First-principles data

Cu8MnV7O32 (space group Cm, #8) was studied in r2SCAN+U+rVV10, where its B0 equals 98 GPa.